Computed values

When Ni₃Pt₄B₂ (space group C2/m, No. 12) is calculated with r²SCAN, the mean Bader charge (Ni) is 0.25 e, the mean Bader charge (Pt) is -0.27 e and the mean Bader charge (B) is 0.16 e.